First-principles data

At the LAK ΔSCF on r2SCAN geometries level, an O atom (neighbours Ga at 1.81 Å (which has 4 O), Ga at 2.01 Å (6 O), In at 2.22 Å (3 O); 3.68 Å from the defect) at an O vacancy holding one H (charge -1; as H on metal; the missing O was bonded to 1 In and 2 Ga; nearest metals Ga at 1.6 Å, Ga at 2.0 Å, In at 2.2 Å, Ga at 3.3 Å and Ga at 3.3 Å) in amorphous In-Ga-O with In:Ga = 1:5 (remark: not checked against measurements; a learned potential made the glass; metals trap two of the electrons, and in HSE06 such forms are almost never as stable as charge +1; without the cell's charged background, about 0.2 eV higher per unit of positive charge) shows a ΔBE(O 1s) relative to the O mean in the defect-free film of -0.75 eV.